Computed values

r²SCAN run on stannite Ag2CdGeSe4 [No. 121] finished: E_f = -0.37 eV per atom
r²SCAN run on BeGaAlGeN4 [No. 82], (102)-oriented surface finished: E_surf = 2.30 J/m^2
r2SCAN+rVV10 run on KSe2 [I4/mcm] finished: E_f = -0.69 eV per atom
r²SCAN run on PdAu2 [No. 164] finished: mass density = 16.64 g/cc, decomposition energy ΔEd (compound minus competing phases) = 40 meV/atom, cohesive energy of the solid = 3.69 eV per atom, density of states at the Fermi level = 0.39 per eV per atom